tetragonal ordered Ga0.5Al0.5P (P-4m2, No. 115), temperature: 300, grain: 20, mass of: Ga, mass: 27.0 by Boltzmann equation in r²SCAN, with Ga's mass set to 27 -> off-diagonal share of the phonon thermal conductivity at 300 K from r2SCAN Boltzmann transport with one atomic species assigned a different mass 0.06 %, Γ_4ph/Γ_total of heat-carrying phonons at 300 K (r2SCAN, BTE, mass of one element changed) 8.2 %, Λ_50 at 300 K (phonon BTE, r2SCAN, mass of one element changed) 207.7 nm, r2SCAN phonon thermal conductivity in the a direction at 300 K from Boltzmann transport theory with one element's mass artificially altered 97.83 W m⁻¹ K⁻¹, κ_L along b at 300 K (r2SCAN, phonon BTE, modified mass for one element) 97.83 W m⁻¹ K⁻¹, κ_L along c at 300 K (r2SCAN BTE, mass of one atomic species changed) 94.29 W m⁻¹ K⁻¹